Computed values

compound & symmetry & system & method & remark & E$_{form}$ [eV atom⁻¹] \\
\hline
FeCo$_5$Al$_6$ & Cmmm, orthorhombic & - & LDA & doubtful: it includes the strain energy of another functional's geometry & -0.66 \\
YbPt$_3$ & Pm$\bar{3}$m, cubic & - & GGA-PBEsol & - & -0.75 \\
HgTlF$_6$ & P$\bar{1}$, triclinic & two-dimensional crystal, 1 layer & PET-MAD-S 1.6 (machine-learned potential) & doubtful: it includes the strain energy of another functional's geometry & -1.51 \\
Zr2ZnN & Cmcm & - & r²SCAN & - & -1.15 \\